First-principles data

TiMnRuAl(110) surface (F-43m), 6.3 Å thick layer
functional: MS-B86bl
remark: doubtful
density of states within about 0.2 eV of the Fermi energy: 0.760 states/eV per atom
spin polarization near the Fermi level: -8.86 %
max. atomic spin moment ms: 3.628 Bohr magnetons